First-principles data

solid Au(C12H27P)(C6H9) (C12H27P has SMILES CC(C)(C)P(C(C)(C)C)C(C)(C)C, C6H9 has SMILES [C-]#CC(C)(C)C), molecular crystal, C₂ᵥ⁹ (Pna2₁), Z = 4
functional: rev-vdW-DF2
mean bond length ⟨d(Au–C)⟩: 1.991 Å
mean bond length ⟨d(Au–P)⟩: 2.320 Å
shortest intermolecular d(C···H): 2.69 Å
min. intermol. H-H dist.: 2.27 Å
min. intermol. C-C dist.: 3.61 Å
shortest intermolecular d(Au···C): 3.85 Å